Calculated properties

Compound & Method & Remark & Log10 of the forward rate constant in s⁻¹ (200 °C) & Log10 of the forward rate constant in s⁻¹ (300 °C) & Log10 of the forward rate constant in s⁻¹ (400 °C) & Log10 of the backward rate constant in s⁻¹ (300 °C, per site at unit coverages) \\
\hline
CH$_3$C(C)C(CH)O(ads) → CH$_3$C(C)CO(ads) + CH(ads) on Ru(0001) & harmonic transition-state theory on rev-vdW-DF2 & this method missed its lab check on barriers & 8.7 & 9.5 & 10.0 & 4.1 \\